First-principles data

crystal	system	theory	remark	⁶⁷Zn quadrupole coupling constant (C_Q) [MHz]
glassy InGaZnO4	Zn atom (bonded to 4 O at 1.96 to 2.08 Å), defect-free quenched configuration #5	LAK on r2SCAN geometries	such values missed their lab check; a learned potential made the glass	-18.8
amorphous indium gallium zinc oxide with an atomic ratio of In:Ga:Zn = 5:1:6	Zn atom (bonded to 3 O; to 4 O without the defect; 2.31 Å from the defect) at an O vacancy holding one H (charge -1; as H on metal; the missing O was bonded to 1 In, 1 Ga and 2 Zn; nearest metals Zn at 2.0 Å, In at 2.1 Å, Zn at 2.3 Å, Ga at 2.4 Å and Zn at 2.9 Å)	HSE06 on r2SCAN geometries	such values missed their lab check; a learned potential made the glass; it may ionize in a larger cell; metals trap two of the electrons, and in HSE06 such forms are almost never as stable as charge +1	54.5
amorphous In-Ga-Zn oxide (In:Ga:Zn = 1:1:2)	Zn atom (bonded to 6 O; to 5 O without the defect; 2.51 Å from the defect) at interstitial H (charge -1; as a hydroxyl; nearest metals Zn at 2.5 Å, Zn at 2.5 Å, Zn at 2.6 Å, Ga at 2.7 Å and In at 2.8 Å)	HSE06 on r2SCAN geometries	such values missed their lab check; a learned potential made the glass; metals trap two of the electrons, and in HSE06 such forms are almost never as stable as charge +1; includes a lasting rearrangement of the glass	19.6
amorphous indium gallium zinc oxide with an atomic ratio of In:Ga:Zn = 3:1:2	Zn atom (bonded to 4 O; 3.58 Å from the defect) at an O vacancy holding one H (charge -1; as H on metal; the missing O was bonded to 3 In and 1 Zn; nearest metals Zn at 1.7 Å, In at 2.1 Å, In at 2.4 Å, In at 2.5 Å and In at 3.5 Å)	HSE06 on r2SCAN geometries	such values missed their lab check; a learned potential made the glass; it may ionize in a larger cell; metals trap two of the electrons, and in HSE06 such forms are almost never as stable as charge +1	-27.0
amorphous indium gallium zinc oxide with an atomic ratio of In:Ga:Zn = 2:1:2	Zn atom (bonded to 4 O at 1.93 to 2.06 Å), defect-free quenched configuration #4	HSE06 on r2SCAN geometries	such values missed their lab check; a learned potential made the glass	22.9